Computed values

* Ba3YZr2O9 (P-3m1): DFT (r2SCAN) n(O 2p) per atom summed over filled states 5.0, normalized first moment of the occupied O 2p projected density of states about EF -1.45 eV
* CsAl3(Se2O5)3(SeO3)2 (P-62c): r2SCAN+SOC SOC-induced valence-band spin splitting 0.00 meV, SOC-induced conduction-band spin splitting 0.00 meV
* SrAg6Al6 (Immm): DFT (r2SCAN) CIELAB lightness 85, colour parameter a* 1, CIE 1976 b* coordinate 1, CIELAB chroma 1
* Hf2ON2 (P1): DFT (r2SCAN) hole effective mass at 21° from the normal to the ab plane 1.2 m_0, hole mass mh at 21 degrees from [1−10] 2.6 m_0, hole mass mh at 5 degrees from [110] 11 m_0